DFT results

hafnium tungsten molybdenum nitride (HfWMo₂N₄) in P2/m | PBE | DOS within ~0.2 eV of E_F 0.452 states/eV per atom | G_VRH 198.8 GPa | Young's modulus E in the Hill approximation 495.7 GPa | Poisson's ratio (Voigt–Reuss–Hill average) 0.247 | polycrystalline longitudinal sound velocity 7.016 km s⁻¹ | transverse elastic wave velocity in the polycrystal 4.069 km s⁻¹
thorium germanide (Th₃Ge₂) in P4/mbm | LDA | DOS within ~0.2 eV of E_F 0.912 states/eV per atom
hafnium vanadium oxide (HfVO₄) in Cmmm, (001) biaxial strain, ε = +1.5% | AM05 | DOS within ~0.2 eV of E_F 0.636 states/eV per atom | spin polarisation of the electronic states near the Fermi level 100 % | largest atomic spin magnetic moment 0.996 μB
zirconium nickel silicide (ZrNiSi₄) in R3̄m | r2SCAN | DOS within ~0.2 eV of E_F 0.253 states/eV per atom